| Compound | Symmetry | Case | Method | Remark | Substitution energy [eV] |
|---|---|---|---|---|---|
| In3Ga2P4As | No. 8 | Si_{P} defect (site 2 of 4), 1/12 substitution | PBE | doubtful | 1.36 |